Simulation summary

compound; space group; theory; interband part of Im ε(ω) at a photon energy of 3 eV; interband part of Im ε(ω) at a photon energy of 5 eV
YZr3; Cmcm, #63; r²SCAN; 15; 6.5